| formula | symmetry | system | theory | remark | result |
|---|---|---|---|---|---|
| Y,Ce-codoped polar orthorhombic (Pca2_1) ZrO2 with Y on 6.25% and Ce on 3.12% of the cation sites and compensating vacancies on 1.56% of the O sites | - | zero stress, one Zr29Y2CeO63 special quasirandom structure (SQS) | PBEsol | not checked against measurements | Hill average of the bulk modulus, K_H 202 GPa; G_H 92 GPa |
| amorphous In-Ga-Zn oxide (In:Ga:Zn = 2:1:1) | - | O atom (bonded to 3 In; 3.15 Å from the defect) at an O vacancy (charge 0; the missing O was bonded to 3 In and 1 Zn; nearest metals Zn at 1.7 Å, In at 1.8 Å, In at 2.2 Å, In at 2.6 Å and Zn at 3.5 Å) | r2SCAN | not checked against measurements; a learned potential made the glass; with the core hole its sign may differ | initial-state O 1s core-level binding energy shift relative to the O average in the defect-free film -0.38 eV; initial-state O 1s core-level shift (CLS) from the same atom's binding energy in the pristine structure 0.04 eV |
| gold | No. 225 | free-standing 1.86 nm thick (100) film, 9-monolayer film, J ∥ [011], 300 K | PBEsol on rescaled r²SCAN geometries | not checked against measurements | ballistic conductance per unit width at E − E_F = -0.2 eV 20.8 G₀/nm; ballistic conductance per unit width at E − E_F = -0.1 eV 20.7 G₀/nm; ballistic conductance per unit width at E − E_F = +0.1 eV 21.6 G₀/nm; ballistic conductance per unit width at E − E_F = +0.2 eV 22.1 G₀/nm |
| reaction CCHCH2CCCHCHC* + O* → CCHCHCCCH2CC* + OH* on the Ir(211) surface | - | - | harmonic transition-state theory on rev-vdW-DF2 | this method missed its lab check on barriers | log10(k_f/s⁻¹) at 200 °C, per site at unit coverages -6.2; log10(k_f/s⁻¹) at 300 °C, per site at unit coverages -2.8; log10(k_f/s⁻¹) at 400 °C, per site at unit coverages -0.5; log10 k_b (s⁻¹ per site, unit coverages) at 300 °C -0.6 |
| a-GaZnO (Ga:Zn = 1:1) | - | O atom (bonded to 2 Ga and 1 Zn; 2.98 Å from the defect) at an O vacancy (charge 0; the missing O was bonded to 1 Ga and 2 Zn; nearest metals Ga at 1.4 Å, Zn at 1.6 Å, Zn at 2.2 Å, Ga at 3.1 Å and Ga at 3.5 Å) | LAK on r²SCAN geometries | such values missed their lab check; a learned potential made the glass | NQCC C_Q for ¹⁷O 4.47 MHz |
| substrate-free Hf0.5Zr0.5O2 film 6 cation layers thick, cut parallel to the (001) plane of the tetragonal P42/nmc crystal | - | indexed on a 3.6 × 3.6 × 5.2 Å cell, Hf and Zr in alternate planes, at +3% biaxial strain, bare, held to its symmetry | PBEsol on r²SCAN+rVV10 geometries | not checked against measurements | energy of the bulk counterpart under the same strain above the strain-free bulk P21/c phase 219.0 meV per cation |
| pristine Ru(0001) against a methylated amorphous SiO2 model of SiOCH bearing 2.8 Si-CH3 and 1.4 OH groups per nm² | - | initial uptake of dicarbonyl(cyclopentadienyl)cobalt after the inhibitor aniline (100 Pa; a layer with a one-molecule gap in each cell wherever it stays), partial pressure of the precursor: 10 Pa | transition-state theory on rev-vdW-DF2//r²SCAN+rVV10 (no better than guessing on published processes) | this method missed its lab check on sticking probabilities; first steps on ideal surfaces, not a film's selectivity; one patch of a glass that a learned potential made; the slab may have a lower form; this approach missed its lab check on selectivity; uptake on Ru(0001) may be too high; uptake on SiOCH is rough | log10(R_Ru(0001)/R_SiOCH) for uptake at 150 °C 18.3; log10(R_Ru(0001)/R_SiOCH) for uptake at 250 °C 15.6; log10(R_Ru(0001)/R_SiOCH) for uptake at 350 °C 13.8 |
| gaseous Pd(allyl)(NH2) | - | name: (allyl)(amido)palladium | ωB97M-V//ωB97X-D3(BJ) | not checked against measurements | vertical ionization potential 7.88 eV; first adiabatic ionization energy 7.34 eV; EA_vert 0.17 eV; adiabatic electron affinity E_ea 0.74 eV; anion vertical detachment energy 1.16 eV |
| fluorinated monoclinic HfO2(-111) surface with 18.3 F atoms per nm² | - | one impact of a neutral 5 eV F atom, target at 0 K, bombarded at normal incidence, line of incidence 1.14 Å from F (1.0 Å above the surface) and 1.30 Å from Hf (0.5 Å deep), depth zero at the highest host atom, negative on the vacuum side | r²SCAN molecular dynamics | the total energy wasn't well conserved; one trajectory, not a mean | kinetic energy (KE) of the substrate atoms at a simulation time of 58.3 fs 2.74 eV; kinetic energy (KE) of the substrate atoms at a simulation time of 100.3 fs 2.25 eV; kinetic energy (KE) of the substrate atoms at a simulation time of 139.3 fs 2.26 eV; kinetic energy (KE) of the substrate atoms at a simulation time of 169.3 fs 2.76 eV; kinetic energy (KE) of the substrate atoms at a simulation time of 211.3 fs 2.67 eV |
| alpha-quartz GeO2 | P3121 | vacancy of Ge next to interstitial H, in its lowest form at each charge | HSE06 | not checked against measurements | lowest diagonal component of the elastic dipole tensor in its principal axes, for charge state -1 and a Fermi level at the valence band edge (positive if it swells the crystal) -11.3 eV; P_2 (principal elastic dipole components ordered P_1 ≤ P_2 ≤ P_3, positive = expansive), q = -1, E_F = E_VBM -1.6 eV; largest principal value of the elastic dipole tensor in charge state -1 with the Fermi level at the VBM (positive for lattice expansion) 6.7 eV |
| reaction 13/3 AlH3(N(CH3)3)(g) + TiBr4(g) → Al3Ti(s) + 4/3 AlBr3(g) + 13/3 N(CH3)3(g) + 13/2 H2(g) | - | - | rev-vdW-DF2 | this method missed its lab check, putting depositions too far uphill | ΔE_el for the reaction -0.63 eV; Gibbs reaction energy at 200 °C, all gases at 1 bar each -4.74 eV; Gibbs reaction energy at 300 °C, all gases at 1 bar each -5.53 eV; Gibbs reaction energy at 400 °C, all gases at 1 bar each -6.34 eV |
| intermediate of the gas-phase ligand exchange RuCp2 + AlH3 → RuHCp + AlH2Cp | - | singlet, with both the reactant and the product bonds | PBE0-D3(BJ)//ωB97X-D3(BJ) | not checked against measurements | H(298 K) − ΣH(free reactants, 298 K) -40.5 kJ mol⁻¹ |
| reaction Ru(C6H6)(tmm)* → Ru(cyclo[CCHCHCHCHCH])(tmm)* + H* on Ru(0001) | - | tmm: trimethylenemethane | harmonic transition-state theory on r²SCAN+rVV10//rev-vdW-DF2 | the same calculation in rev-vdW-DF2 missed its lab check on barriers | log10 k_fwd (s⁻¹) at 200 °C 6.6; log10 k_fwd (s⁻¹) at 300 °C 7.7; log10 k_fwd (s⁻¹) at 400 °C 8.4; log10 k_b (s⁻¹ per site, unit coverages) at 300 °C -24.2; log10 of the reactive sticking coefficient at 300 °C 0.0 |
| cubic boron nitride | - | vacancy on the B sublattice, charge -2, spin 1/2, about C3v symmetry, nucleus: N with 3 B at 1.47 to 1.48 Å, 2.77 Å from the atom with the most spin, mean of 3 alike | DD-PBE0 on HSE06 geometries | - | isotropic hyperfine parameter A_iso of ¹⁴N 5.66 MHz; ¹⁴N dipolar HFCC A_dip (A∥ = A_iso + 2A_dip) 2.96 MHz; ¹⁴N nuclear quadrupole coupling constant -3.01 MHz; spin density integrated over the atom's Voronoi cell 0.051 electrons |
| the bcc Mo(110) / about 10 Å of melt-quenched MoO2 / bcc Mo(110) junction | - | the lowest in energy of 3 small samples, listed from the bottom up, close-packed rows parallel | r2SCAN | a learned potential made the glass; the film has reacted with the leads | Bader charge transfer per unit area, bottom Mo (positive when this Mo donates electrons) 7.5 e/nm²; total Bader net charge of the MoO2 divided by cross-sectional area -13.7 e/nm²; net Bader charge of the upper Mo normalised to interface area 6.3 e/nm² |
| amorphous-phase In2O3 | - | O atom (of a hydroxyl; neighbours In at 2.16 Å (which has 5 O), In at 2.33 Å (5 O), In at 2.34 Å (6 O); H at 0.967 Å; 0.97 Å from the defect) at interstitial H (charge +1; as a hydroxyl; nearest metals In at 2.7 Å, In at 2.7 Å, In at 2.7 Å, In at 2.8 Å and In at 2.9 Å) | LAK on r²SCAN geometries | such values missed their lab check; a learned potential made the glass | NQCC C_Q for ¹⁷O -6.63 MHz; η_Q 0.13 |
| polar orthorhombic (Pca21) HfO2 with La on 12.5% of the cation sites, Ce on 6.25% of the cation sites and compensating vacancies on 3.12% of the O sites | - | stress-free, one quasi-random Hf26La4Ce2O62 cell, single domain, axis 1 the long one and 3 along the polarization as counted from fluorite | r²SCAN+rVV10 | not checked against measurements; the polar phase is strongly distorted | second-order elastic constant C11 339 GPa; second-order elastic constant C22 379 GPa; second-order elastic constant C33 374 GPa; second-order elastic constant C23 139 GPa; second-order elastic constant C13 115 GPa; second-order elastic constant C12 133 GPa |
| molecular N2 interstitial defect in amorphous InGaO (In/Ga = 3/1) | - | adjacent to a void, where the charge 0 state is an N2 molecule with no metal bound to either N, Fermi energy at the conduction band edge, relative to gaseous N2 | HSE06 | a learned potential made the glass; not checked against measurements; without dispersion; one site in one model | E^f (q = 0) 1.53 eV |
| amorphous In-Ga-Zn-O (In:Ga:Zn = 1:2:1) | - | O atom (bonded to 2 Ga and 1 Zn; 2.94 Å from the defect) at an O vacancy holding one H (charge +1; as H on metal; the missing O was bonded to 3 Ga; nearest metals Ga at 1.7 Å, Ga at 2.7 Å, Zn at 3.2 Å, Ga at 3.3 Å and Zn at 3.5 Å) | HSE06 on r²SCAN geometries | such values missed their lab check; a learned potential made the glass | NQCC C_Q for ¹⁷O -5.38 MHz |
| NiSi | Pnma | interstitial S | r2SCAN | a host atom left its site as it relaxed | defect relaxation volume (192-site supercell) 20.1 Å^3; separation between the defect atom and its nearest Ni neighbour 2.21 angstrom; QTAIM charge of the S defect atom -1.38 e |
| threefold-coordinated Si with a dangling bond and three Si neighbours near the interface of SiO2 with Si0.75Ge0.25(001) pseudomorphically strained to Si | - | 0.8 Å into the Si0.75Ge0.25 from interface 2, total charge +1, reaction: Si-H + H on an anion → bare Si + H2 | HISS | one path at one site in one model; the H2 is bound to the site; the same calculation in HSE06 missed its lab check | barrier height for the reverse reaction 0.32 eV |
| OH-terminated a-MoO3 (4.1 OH/nm²) as a model for molybdenum native oxide | - | reaction [C4H9O3P]H* + MoO2Cl2 → [C4H9O3P]MoO2Cl* + HCl at a full inhibitor layer of butylphosphonic acid (bound by BuPO3H2 + OH* → PC4H10O3* + H2O; 3.4 per nm²), 1.46 nm² surface unit cell, gas-phase pressure of 10 Pa | transition-state theory on HSE06-D3(BJ)//r²SCAN+rVV10 | not checked against measurements; from a constrained structure, not a true saddle; one patch of a glass that a learned potential made; with estimated vibrations | Arrhenius parameter E_a for the rate constant from the adsorbed state at 400 °C 0.44 eV; common logarithm of the forward reaction rate coefficient (per second, from the adsorbed state) at 400 °C 9.9; base-10 logarithm of the reactive sticking coefficient, 400 °C -3.1 |
| amorphous In-Ga-Zn oxide (In:Ga:Zn = 1:3:2) | - | O atom (bonded to 2 In and 2 Ga at 1.86 to 2.19 Å), defect-free, quenched sample 2 | HSE06 on r²SCAN geometries | such values missed their lab check; a learned potential made the glass | NQCC C_Q for ¹⁷O -1.00 MHz |
| β-Si3N4(0001) terminated with 6.0 NH2 and 6.0 NH groups per nm² | - | reaction N-H* + Ru(EtCp)(dmpd) → N-Ru(EtCp)* + Hdmpd (first ligand exchange; dmpd = 2,4-dimethylpentadienyl), 1.50 nm² slab cell | r²SCAN+rVV10 | - | ZPE contribution to the surface reaction barrier E_a, referenced to the adsorbed reactant -0.13 eV; ΔE_ZPE of the TS with respect to the separated reactants -0.12 eV; zero-point energy correction to the adsorption energy before reaction 0.01 eV; ZPE(separated products) − ZPE(separated reactants) -0.02 eV |